Q: What does HSE06 ΔSCF on r2SCAN geometries give for a vacancy–H defect pair (V_F–H_i) in fluorite CaF2 (charge 0, atom: Ca with 1 H at 2.35 Å and 7 F at 2.35 to 2.36 Å, 2.4 Å from the defect) (remark: such values missed their lab check, which had only other elements; the H fills the vacancy)?
A: The Ca 2p BE shift vs. pristine crystal is -0.28 eV.